MoBiF₆ (molybdenum bismuth fluoride) (space group R3̄, rhombohedral) by r²SCAN -> onset of strong absorption (10 per μm) 5.875 eV, reflectance at 589 nm 7.816 %, refractive index at 589 nm 1.776, extinction coefficient at 589 nm 0.000, refractive index at 193 nm 1.953, extinction coefficient at 193 nm 0.763
Zr₃Ge₄ (zirconium germanide) (space group Cmcm, orthorhombic) by r²SCAN -> density 7.121 g/cm³, mean distance to the nearest neighbour 2.704 Å, lattice constant a 3.774 Å, lattice constant b 10.06 Å, lattice constant c 13.87 Å, mean distance from the Zr site to its first shell of neighbours 2.843 Å